First-principles data

CoNiO2 [R-3m], H substituting for O, 1 in 14; DFT (PBE); substitution energy: 2.17 eV